DFT results

| formula | case | functional | remark | result |
|---|---|---|---|---|
| reaction AlH(hfac)* → Al(hfac)* + H* on Al/Cu-terminated η2-CuAl(001) (axes b < c < a) | hfac: hexafluoroacetylacetonate | harmonic transition-state theory on r2SCAN+rVV10//rev-vdW-DF2 | the same calculation in rev-vdW-DF2 missed its lab check on barriers | log10 of the forward rate coefficient in s⁻¹ at 200 °C 1.2; log10 of the forward rate coefficient in s⁻¹ at 300 °C 3.4; log10 of the forward rate coefficient in s⁻¹ at 400 °C 4.9; log₁₀(k_−1/s⁻¹), reverse step, per site with θ = 1 for each reacting adsorbate, T = 300 °C 9.4 |
| the reaction CH* → C* + H* on Ir(111) precovered with 3.9 N per nm² | 1.03 nm² cell | harmonic transition-state theory on r2SCAN+rVV10//rev-vdW-DF2 | the same calculation in rev-vdW-DF2 missed its lab check on clean surfaces' barriers | log10 of the forward rate coefficient in s⁻¹ at 200 °C 1.1; log10 of the forward rate coefficient in s⁻¹ at 300 °C 3.3; log10 of the forward rate coefficient in s⁻¹ at 400 °C 4.8; log₁₀(k_−1/s⁻¹), reverse step, per site with θ = 1 for each reacting adsorbate, T = 300 °C 8.3 |
| reaction Ni(dmap)2* → Ni(CH3N(CH3)CH2C(CH3)O)(dmap)* + H* on Al/Ni-terminated NiAl(110) precovered with 1.8 dmap per nm² | 1.64 nm² cell, dmap: 1-dimethylamino-2-propoxide | harmonic transition-state theory on optB88-vdW//rev-vdW-DF2 | the same calculation in rev-vdW-DF2 missed its lab check on clean surfaces' barriers; the barrier may be too high, as the path starts above the reactants' lowest state; the layer rearranges into a higher form than its reference, and a lower one may exist; the search may have missed a lower arrangement of the layer; may be too fast, as any rise to the separated fragments isn't counted | log10 of the forward rate coefficient in s⁻¹ at 200 °C -2.0; log10 of the forward rate coefficient in s⁻¹ at 300 °C 0.6; log10 of the forward rate coefficient in s⁻¹ at 400 °C 2.5; common logarithm of the reaction probability per surface collision from the gas phase at 300 °C, layer blocking not included -8.3 |
| reaction TiCpCl3* + SiI3* → TiCpCl2* + SiClI3* on Si-terminated C49-TiSi2(021) (axes a < c < b) | - | harmonic transition-state theory on RPBE//rev-vdW-DF2 | an adsorbed state has a lower form, perhaps behind a barrier; the surface itself rearranges; an adsorbate has partly split; only an estimate, as no saddle converged; further bonds break past the saddle | common logarithm of the rate constant of the forward reaction in s⁻¹ per site, at 200 °C and unit coverages 4.0; common logarithm of the rate constant of the forward reaction in s⁻¹ per site, at 300 °C and unit coverages 5.4; common logarithm of the rate constant of the forward reaction in s⁻¹ per site, at 400 °C and unit coverages 6.4 |
| elementary step MoCl5* → MoCl4* + Cl* on B-covered Mo(321) with 16.2 preadsorbed B atoms per nm² | lateral cell area: 1.11 nm² | harmonic transition-state theory on rev-vdW-DF2 | this method missed its lab check on clean surfaces' barriers; it may split as it lands; the search may have missed a lower arrangement of the layer; may be too fast, as any rise to the separated fragments isn't counted | log10 of the forward rate coefficient in s⁻¹ at 200 °C 10.6; log10 of the forward rate coefficient in s⁻¹ at 300 °C 11.0; log10 of the forward rate coefficient in s⁻¹ at 400 °C 11.3 |
| CH3CH2I* → CH3CHI* + H* on Ru(0001) precovered with 2.0 CH2CHCHCH2/nm² | lateral cell area: 1.02 nm² | harmonic transition-state theory on rev-vdW-DF2 | this method missed its lab check on clean surfaces' barriers; only an estimate, as no saddle converged; further bonds break past the saddle | log10 of the forward rate coefficient in s⁻¹ at 200 °C -0.7; log10 of the forward rate coefficient in s⁻¹ at 300 °C 1.7; log10 of the forward rate coefficient in s⁻¹ at 400 °C 3.4 |
| the reaction Ti(CH3)Cp2* → TiCp2* + CH3* on N/Ti-terminated TiN(100) | - | harmonic transition-state theory on RPBE//rev-vdW-DF2 | the barrier may be far too high, as the path may not begin at the reactant's lowest pose | log10 of the forward rate coefficient in s⁻¹ at 200 °C 0.6; log10 of the forward rate coefficient in s⁻¹ at 300 °C 2.7; log10 of the forward rate coefficient in s⁻¹ at 400 °C 4.2; log₁₀(k_−1/s⁻¹), reverse step, per site with θ = 1 for each reacting adsorbate, T = 300 °C 4.7 |
| NiCl2* dissociation to NiCl* + Cl* on the Ni/Si termination of NiSi(111), Cl-precovered at 6.9 nm⁻² | lateral cell area: 1.16 nm² | harmonic transition-state theory on r2SCAN+rVV10//rev-vdW-DF2 | the same calculation in rev-vdW-DF2 missed its lab check on clean surfaces' barriers; the layer rearranges into a higher form than its reference, and a lower one may exist; the saddle has no imaginary mode on a rigid slab | log10 of the forward rate coefficient in s⁻¹ at 200 °C 6.2; log10 of the forward rate coefficient in s⁻¹ at 300 °C 7.3; log10 of the forward rate coefficient in s⁻¹ at 400 °C 8.1; log₁₀(k_−1/s⁻¹), reverse step, per site with θ = 1 for each reacting adsorbate, T = 300 °C 2.7 |
| decomposition of *HCOOH to *HCO and *OH on PF3-modified Rh(111) (PF3 coverage 3.0 nm⁻²) | lateral cell area: 1.01 nm² | harmonic transition-state theory on RPBE//rev-vdW-DF2 | the barrier may be too high, as the path starts above the reactants' lowest state | log10 of the forward rate coefficient in s⁻¹ at 200 °C 2.7; log10 of the forward rate coefficient in s⁻¹ at 300 °C 4.4; log10 of the forward rate coefficient in s⁻¹ at 400 °C 5.5; log₁₀(k_−1/s⁻¹), reverse step, per site with θ = 1 for each reacting adsorbate, T = 300 °C 8.1 |
| dissociation of SiI3* into SiI2* and I* on the Si-terminated HfSi(210) surface (lattice parameters b < c < a) | - | harmonic transition-state theory on optB88-vdW//rev-vdW-DF2 | the same calculation in rev-vdW-DF2 missed its lab check on barriers; an adsorbate has partly split; further bonds break past the saddle | log10 of the forward rate coefficient in s⁻¹ at 200 °C 12.2; log10 of the forward rate coefficient in s⁻¹ at 300 °C 12.2; log10 of the forward rate coefficient in s⁻¹ at 400 °C 12.2 |
| H loss from adsorbed CH2 to give CH* and H* on the Al/Rh termination of RhAl(110) after preadsorption of 5.9 Al(CH3)/nm² | lateral cell area: 1.01 nm² | harmonic transition-state theory on rev-vdW-DF2 | this method missed its lab check on clean surfaces' barriers; the surface itself rearranges; only an estimate, as no saddle converged | log10 of the forward rate coefficient in s⁻¹ at 200 °C -1.6; log10 of the forward rate coefficient in s⁻¹ at 300 °C 0.9; log10 of the forward rate coefficient in s⁻¹ at 400 °C 2.7 |
| splitting of SiI2OCH3* into CH3O* and SiI2* on the silicon-terminated (021) face of ZrSi2 (c the shortest axis, b the longest) | - | harmonic transition-state theory on r2SCAN+rVV10//rev-vdW-DF2 | the same calculation in rev-vdW-DF2 missed its lab check on barriers; a lower path, on which other bonds change too, may exist | log10 of the forward rate coefficient in s⁻¹ at 200 °C 1.8; log10 of the forward rate coefficient in s⁻¹ at 300 °C 3.7; log10 of the forward rate coefficient in s⁻¹ at 400 °C 5.1; log₁₀(k_−1/s⁻¹), reverse step, per site with θ = 1 for each reacting adsorbate, T = 300 °C 0.4 |
| the reaction AlI3* → AlI2* + I* on Al/Co-terminated CoAl(110) precovered with 6.6 CO per nm² | 0.91 nm² cell | harmonic transition-state theory on rev-vdW-DF2 | this method missed its lab check on clean surfaces' barriers; the saddle has no imaginary mode on a rigid slab; the layer rearranges into a higher form than its reference, and a lower one may exist; may be too fast, as any rise to the separated fragments isn't counted | log10 of the forward rate coefficient in s⁻¹ at 200 °C 6.5; log10 of the forward rate coefficient in s⁻¹ at 300 °C 7.5; log10 of the forward rate coefficient in s⁻¹ at 400 °C 8.1; common logarithm of the reaction probability per surface collision from the gas phase at 300 °C, layer blocking not included 0.0 |
| the reaction Al(CH3CH(CH2)CH3)(acac)* → Al(acac)* + CH3CH(CH2)CH3* on Al/Cu-terminated θ-CuAl2(101) | acac: acetylacetonate | harmonic transition-state theory on rev-vdW-DF2 | this method missed its lab check on barriers | log10 of the forward rate coefficient in s⁻¹ at 200 °C 1.9; log10 of the forward rate coefficient in s⁻¹ at 300 °C 3.8; log10 of the forward rate coefficient in s⁻¹ at 400 °C 5.2; log₁₀(k_−1/s⁻¹), reverse step, per site with θ = 1 for each reacting adsorbate, T = 300 °C 8.9 |
| the reaction HCl* + O* → OH* + Cl* on Al-terminated Ni2Al3(10-11) | - | harmonic transition-state theory on optB88-vdW//rev-vdW-DF2 | the same calculation in rev-vdW-DF2 missed its lab check on barriers | common logarithm of the rate constant of the forward reaction in s⁻¹ per site, at 200 °C and unit coverages 11.9; common logarithm of the rate constant of the forward reaction in s⁻¹ per site, at 300 °C and unit coverages 11.8; common logarithm of the rate constant of the forward reaction in s⁻¹ per site, at 400 °C and unit coverages 11.8; log₁₀(k_−1/s⁻¹), reverse step, per site with θ = 1 for each reacting adsorbate, T = 300 °C 1.1 |
| reaction Ru(acac)2(CO)2* → Ru(acac)(CO)2* + acac* on Al-terminated RuAl(100) precovered with 11.2 H per nm² | 1.61 nm² cell, acac: acetylacetonate | harmonic transition-state theory on RPBE//rev-vdW-DF2 | the saddle is mainly another motion than the bond's breaking; may be too fast, as any rise to the separated fragments isn't counted | log10 of the forward rate coefficient in s⁻¹ at 200 °C 8.2; log10 of the forward rate coefficient in s⁻¹ at 300 °C 9.0; log10 of the forward rate coefficient in s⁻¹ at 400 °C 9.7 |
| reaction Ni(CH2CHCH2)(Cp)* → Ni(CH2CHCH)(Cp)* + H* on Ni-terminated δ-Ni2Si(100) (axes b < a < c) precovered with 5.7 CH3 per nm² | lateral cell area: 1.05 nm² | harmonic transition-state theory on RPBE//rev-vdW-DF2 | the layer rearranges into a higher form than its reference, and a lower one may exist; may be too fast, as any rise to the separated fragments isn't counted; the reactant is unbound in this method, so this means little | log10 of the forward rate coefficient in s⁻¹ at 200 °C -4.5; log10 of the forward rate coefficient in s⁻¹ at 300 °C -1.6; log10 of the forward rate coefficient in s⁻¹ at 400 °C 0.5 |
| the reaction AlH3(N(CH3)3)* → AlH2(N(CH3)3)* + H* on Al-terminated Al3Ti(110) precovered with 17.1 Al per nm² | 1.4 nm² cell | harmonic transition-state theory on optB88-vdW//rev-vdW-DF2 | the same calculation in rev-vdW-DF2 missed its lab check on clean surfaces' barriers; the saddle has no imaginary mode on a rigid slab; may be too fast, as any rise to the separated fragments isn't counted | log10 of the forward rate coefficient in s⁻¹ at 200 °C 10.9; log10 of the forward rate coefficient in s⁻¹ at 300 °C 11.3; log10 of the forward rate coefficient in s⁻¹ at 400 °C 11.6; common logarithm of the reaction probability per molecule striking the surface from the gas at 300 °C -0.1 |
| the reaction ScCp2Cl* → Sc(cyclo[CCHCHCHCH])CpCl* + H* on Al/Sc-terminated Al3Sc(111) precovered with 6.9 Cl per nm² | 2.03 nm² cell | harmonic transition-state theory on optB88-vdW//rev-vdW-DF2 | the same calculation in rev-vdW-DF2 missed its lab check on clean surfaces' barriers; an adsorbed state may be short-lived; may be too fast, as any rise to the separated fragments isn't counted | log10 of the forward rate coefficient in s⁻¹ at 200 °C 0.2; log10 of the forward rate coefficient in s⁻¹ at 300 °C 2.2; log10 of the forward rate coefficient in s⁻¹ at 400 °C 3.7 |
| the reaction CoF* → Co* + F* on Co/Si-terminated CoSi2(110) | - | harmonic transition-state theory on RPBE//rev-vdW-DF2 | - | log10 of the forward rate coefficient in s⁻¹ at 200 °C 2.8; log10 of the forward rate coefficient in s⁻¹ at 300 °C 4.4; log10 of the forward rate coefficient in s⁻¹ at 400 °C 5.5; log₁₀(k_−1/s⁻¹), reverse step, per site with θ = 1 for each reacting adsorbate, T = 300 °C -12.8 |
| SiH3–Cl bond-breaking step SiH3Cl* → SiH3* + Cl* on Si-terminated t-MoSi2(112) with 9.7 CO nm⁻² preadsorbed | lateral cell area: 1.24 nm² | harmonic transition-state theory on optB88-vdW//rev-vdW-DF2 | the same calculation in rev-vdW-DF2 missed its lab check on clean surfaces' barriers; the surface itself rearranges; the layer rearranges into a lower form than its reference; an adsorbed state may be short-lived; the layer has a lower arrangement that the search missed; counts from the reactant's rearranged layer; the top may be too high, as its layer is in a higher form than the reactant's; may include a further rebuilding of the surface; only an estimate, as no saddle converged | log10 of the forward rate coefficient in s⁻¹ at 200 °C -10.5; log10 of the forward rate coefficient in s⁻¹ at 300 °C -6.7; log10 of the forward rate coefficient in s⁻¹ at 400 °C -4.1 |
| reaction Hf(N(CH3)2)4(NH2)* + H* → Hf(N(CH3)2)3(NH2)* + HN(CH3)2* on Hf/N-terminated HfN(100) | - | harmonic transition-state theory on RPBE//rev-vdW-DF2 | a much lower path may exist | common logarithm of the rate constant of the forward reaction in s⁻¹ per site, at 200 °C and unit coverages -8.0; common logarithm of the rate constant of the forward reaction in s⁻¹ per site, at 300 °C and unit coverages -4.3; common logarithm of the rate constant of the forward reaction in s⁻¹ per site, at 400 °C and unit coverages -1.7; log₁₀(k_−1/s⁻¹), reverse step, per site with θ = 1 for each reacting adsorbate, T = 300 °C -6.0 |
| CH3N(CH)NH2* dissociation into CH3NCH* and NH2* on W(110) | - | harmonic transition-state theory on RPBE//rev-vdW-DF2 | - | log10 of the forward rate coefficient in s⁻¹ at 200 °C 10.9; log10 of the forward rate coefficient in s⁻¹ at 300 °C 11.4; log10 of the forward rate coefficient in s⁻¹ at 400 °C 11.7; log₁₀(k_−1/s⁻¹), reverse step, per site with θ = 1 for each reacting adsorbate, T = 300 °C -11.1 |
| SiF4* → SiF3* + F* elementary reaction on Si-terminated IrSi ((011) facet, axes b < a < c) with an Si precoverage of 15.3 per nm² | lateral cell area: 1.57 nm² | harmonic transition-state theory on optB88-vdW//rev-vdW-DF2 | the same calculation in rev-vdW-DF2 missed its lab check on clean surfaces' barriers; the surface itself rearranges; the layer is metastable; DFT didn't follow the whole path | log10 of the forward rate coefficient in s⁻¹ at 200 °C 5.1; log10 of the forward rate coefficient in s⁻¹ at 300 °C 6.2; log10 of the forward rate coefficient in s⁻¹ at 400 °C 7.0; log₁₀(k_−1/s⁻¹), reverse step, per site with θ = 1 for each reacting adsorbate, T = 300 °C -6.5; common logarithm of the reaction probability per molecule striking the surface from the gas at 300 °C -6.0 |
| the reaction CH* → C* + H* on Si/Ti-terminated Ti5Si3(0001) | - | harmonic transition-state theory on optB88-vdW//rev-vdW-DF2 | the same calculation in rev-vdW-DF2 missed its lab check on barriers; the program warned about an electronic state | log10 of the forward rate coefficient in s⁻¹ at 200 °C 4.0; log10 of the forward rate coefficient in s⁻¹ at 300 °C 5.5; log10 of the forward rate coefficient in s⁻¹ at 400 °C 6.6 |
| the reaction cyclo[CH2CH2CH2CHCH2CH2CHCH]* → cod* + H* on Pt(111) | cod: 1,5-cyclooctadiene | harmonic transition-state theory on RPBE//rev-vdW-DF2 | - | log10 of the forward rate coefficient in s⁻¹ at 200 °C 4.9; log10 of the forward rate coefficient in s⁻¹ at 300 °C 6.5; log10 of the forward rate coefficient in s⁻¹ at 400 °C 7.6; log₁₀(k_−1/s⁻¹), reverse step, per site with θ = 1 for each reacting adsorbate, T = 300 °C 6.2 |
| reaction Zr(cyclo[C(CH3)CHCCHCH])(MeCp)* → Zr(MeCp)* + cyclo[C(CH3)CHCCHCH]* on Al-terminated D023-ZrAl3(110) | - | harmonic transition-state theory on r2SCAN+rVV10//rev-vdW-DF2 | the same calculation in rev-vdW-DF2 missed its lab check on barriers; an adsorbate's ring lies on the surface, and has nearly left its metal; the saddle has no imaginary mode on a rigid slab; the barrier may be too low, as DFT didn't follow the whole path; DFT didn't follow the whole path | log10 of the forward rate coefficient in s⁻¹ at 200 °C -0.3; log10 of the forward rate coefficient in s⁻¹ at 300 °C 2.1; log10 of the forward rate coefficient in s⁻¹ at 400 °C 3.8 |
| reaction Ru(dmbd)* → Ru(CH3C(CH)C(CH2)CH3)* + H* on Ru/Si-terminated CsCl-type RuSi(110) precovered with 14.4 Si per nm² | 0.97 nm² cell, dmbd: 2,3-dimethylbutadiene | harmonic transition-state theory on optB88-vdW//rev-vdW-DF2 | the same calculation in rev-vdW-DF2 missed its lab check on clean surfaces' barriers; the barrier may be too high, as the path starts above the reactants' lowest state; the surface itself rearranges; the layer rearranges into a higher form than its reference, and a lower one may exist; the barrier may be too low, as DFT didn't follow the whole path | log10 of the forward rate coefficient in s⁻¹ at 200 °C -8.0; log10 of the forward rate coefficient in s⁻¹ at 300 °C -4.4; log10 of the forward rate coefficient in s⁻¹ at 400 °C -1.9 |